crystal, space group, system, functional, remark, result, measured
ZrSiAs, No. 129, -, PBE, -, formation enthalpy -0.77 eV/atom, -
L12 NbRu3, No. 221, -, PBE, -, bulk modulus K 269 GPa, -
CsHoSe2, No. 194, -, PBE, 4f moments left out, net spin moment 0.00 Bohr magnetons per atom, -
LiGaSnF6, No. 7, temperature: 800, PET-MAD, -, "average coefficient of linear thermal expansion between 300 K and 800 K from MD simulations using a universal machine-learning potential 35.5 10⁻⁶/K; axial CTE anisotropy α_max − α_min (300–800 K, universal MLIP MD) 11.5 10⁻⁶/K", -
Rb2CuInBr6, No. 148, -, r²SCAN+rVV10, -, formation enthalpy -1.28 eV/atom, -
pyrite-type OsTe2, -, -, PBE, -, formation enthalpy -0.05 eV/atom, -
MgS2O7, No. 5, -, PBE, -, crystal density 2.64 g/cc; atomization energy per atom 4.55 eV/atom, -
CaEuO2, No. 166, -, "r²SCAN+U, with Eu²⁺ and U = 5 eV", -, energy position of the first unoccupied 4f state from r²SCAN+U 12.7 eV; position of the highest occupied 4f level (r2SCAN+U) 2.4 eV, -
marcasite-type OsP2, -, -, PBE, -, crystal density 9.34 g/cc; energy relative to competing phases -118 meV/atom; atomization energy per atom 5.66 eV/atom, density 9.531 g/cm³ (300 K)
TaI3Br, No. 8, -, evGW0 from r²SCAN, -, minimum vertical QP gap in eigenvalue-only self-consistent GW with fixed W (evGW0) 1.92 eV, -
calcite-type ZnCO3, -, start: r²SCAN, G₀W₀@r²SCAN, -, minimum direct gap from r²SCAN-based G₀W₀ 7.92 eV; energy of the minimum direct gap above Eg in r²SCAN-based G₀W₀ 1.01 eV, -
BeAl2S4, I-42m, -, PBE, -, formation enthalpy -1.07 eV/atom, -